First-principles data

Task: estimate the r2SCAN meta-GGA result for the (11-20) V$_2$RhC surface (space group P6$_3$/mmc) (d$_{slab}$ = 4.2 Å).
Answer: surface energy 2.95 J/m2

Task: estimate the MS-PBEl result for Au substituting for Pt (site 1 of 4) in Ti2Pt9Ge (space group P4/mmm) (1 in 18).
Answer: density of states within about 0.4 eV of the Fermi level 0.569 states/eV per atom

Q: What does r2SCAN+rVV10 give for a neutral missing Ni atom in ZrNiInSe$_3$ (space group Cmcm) (36-atom supercell, referenced to the pure elements)?
A: The formation energy is 0.45 eV.

Task: estimate the DFT (PBEsol) result for the (100) surface of Mg5S4Se (space group I4/mmm) (5.6 Å film) (remark: doubtful: the gap is so narrow that the bands may be crossed or inverted).
Answer: calculated band gap 0.03 eV

Task: estimate the DFT (PBEsol) result for Y$_2$Sc$_2$Cu$_4$O$_4$TeSe$_3$ (space group I4mm).
Answer: volume 15.7 Å³/atom

Task: estimate the r2SCAN meta-GGA result for the (100) YAlN$_2$ surface (space group Pna2$_1$) (d$_{slab}$ = 11.9 Å).
Answer: surface energy 1.51 J/m2

Q: What does HSE06 hybrid DFT give for a film with its surfaces parallel to the (110) planes of MgIr$_4$ (parent-cubic {210} orientation, thickness of about 13 Å, with replacement of the outermost iridium by platinum)?
A: The work function is 5.25 eV.

Q: What does MACE-MPA-0 (machine-learned potential) give for Pd$_3$Au$_4$ (space group Immm)?
A: The shear modulus (Hill average) is 37.83 GPa, the Young's modulus (Hill average) is 104.2 GPa, the Poisson's ratio (Hill average) is 0.378, the longitudinal speed of sound in a polycrystal is 3.518 km/s, the transverse speed of sound in a polycrystal is 1.559 km/s and the elastic Debye temperature is 204.2 K.

Task: estimate the DFT (PBEsol) result for the (010) V$_5$MnRu$_6$ surface (space group Cmmm) (d$_{slab}$ = 12.6 Å) (remark: not the ground state).
Answer: mean distance to the nearest neighbour 2.504 Å, distance between the film's outermost nuclei 10.69 Å and shortest distance between two atoms 2.409 Å

Q: What does HSE06 hybrid DFT give for a Cl-for-B substitution (9-fold site) in Ta$_3$B$_4$ (space group Immm) (1 out of 20) (remark: doubtful: it includes the strain energy of another functional's geometry)?
A: The substitution energy is 6.71 eV.

Task: estimate the r2SCAN meta-GGA result for ScInN$_2$ (space group Pmc2$_1$).
Answer: electron effective mass 0.35 m_e

Q: What does r2SCAN+SOC give for a Li-for-Cu substitution in AuCu I (1 out of 16) (remark: doubtful: it includes the strain energy of another functional's geometry)?
A: The substitution energy is -1.01 eV.

Q: What does HSE03 give for the (001) BaCaSn surface (space group Pnma) (d$_{slab}$ = 9.6 Å)?
A: The calculated smallest direct gap is 0.515 eV.

Q: What does TM give for TaGaOCl4 (space group #5)?
A: The calculated smallest direct gap is 2.307 eV.

Q: What does HSE06 hybrid DFT give for the (100) Cu$_5$GaAl$_2$ surface (space group I4/mmm) (d$_{slab}$ = 8.4 Å) (remark: doubtful)?
A: The work function is 4.64 eV.

Q: What does HSE06 hybrid DFT give for the (100) Ag$_7$Al surface (space group I4/mmm) (d$_{slab}$ = 4.0 Å)?
A: The calculated band gap is 0.00 eV.

Q: What does r2SCAN meta-GGA give for Mg2Zn4Se2S3Te (space group Cm)?
A: The density is 4.148 g/cm³, the mean distance to the nearest neighbour is 2.413 Å, the lattice constant a is 20.95 Å, the lattice constant b is 4.033 Å, the lattice constant c is 6.949 Å and the β of the conventional cell is 109.4 °.

Task: estimate the WC result for Mg$_2$CdHgTe$_4$ (space group I-4).
Answer: calculated band gap 1.19 eV

Q: What does r2SCAN+D3(BJ)-ATM give for SrScAs (space group P4/nmm)?
A: The formation energy is -1.06 eV/atom.

Q: What does DFT (PBEsol) give for Pd2NiIn3 (space group P4/mmm)?
A: The volume is 16.4 Å³/atom.

Task: estimate the DFT (PBEsol) result for the (110) Ag$_4$TeSe$_5$ surface (space group I4/m) (d$_{slab}$ = 12.3 Å).
Answer: work function 4.77 eV

Task: estimate the HSE06 hybrid DFT result for a film with its surfaces parallel to the (010) planes of IrGa$_2$O$_6$ (~10 Å thick, indexed on the ordered crystal's axes, outermost O replaced by Se) (remark: doubtful).
Answer: work function 5.97 eV

Q: What does vdW-DF2 give for VAlO$_3$ (space group P2$_1$/m) (remark: not the ground state)?
A: The magnetic moment is 0.40 μB/atom.

Task: estimate the PET-OMAD-S (machine-learned potential) result for HfAgCuIn (space group F-43m).
Answer: formation energy -0.11 eV/atom

Task: estimate the DFT (PBEsol) result for the (110) GeSiC surface (space group I4$_1$md) (d$_{slab}$ = 7.1 Å).
Answer: ionization potential 5.19 eV

Task: estimate the DFT-LDA result for a neutral missing Ga atom (4-fold site) in Ca$_3$Ga$_4$Al$_2$ (space group C2/m) (27-site supercell).
Answer: density of states within about 0.4 eV of the Fermi level 0.404 states/eV per atom

Q: What does MVS give for BaSbAs (space group P3m1)?
A: The calculated band gap is 0.00 eV.

Q: What does r2SCAN+D3(BJ)-ATM give for a Sb-for-Ti substitution in ScAgTiS$_4$ (space group Imma) (1 out of 4) (remark: doubtful)?
A: The net spin moment of the cell is 0.239 μB and the largest spin moment on one atom is 0.056 μB.

Task: estimate the HSEsol result for the (010) Ga$_2$O$_3$ surface (space group Pbcn) (d$_{slab}$ = 10.0 Å).
Answer: calculated smallest direct gap 2.641 eV
As measured, bulk Ga2O3 (β, C2/m) has a smallest direct gap of 4.9 eV (ARPES).

Task: estimate the r2SCAN+D3(BJ) result for the (11-20) Sc$_4$SnBiN$_2$ surface (space group P-6m2) (d$_{slab}$ = 5.0 Å).
Answer: calculated band gap 0.00 eV

Task: estimate the r2SCAN+SOC result for a Pb substitutional in alpha-W (1 out of 54) (remark: doubtful).
Answer: density of states within about 0.4 eV of the Fermi level 0.421 states/eV per atom

Q: What does HSE06 hybrid DFT give for a Ni-for-Pd substitution (site 3 of 3) in Pd$_5$Zn$_6$ (space group C2/m) (1 out of 15)?
A: The substitution energy is 1.10 eV.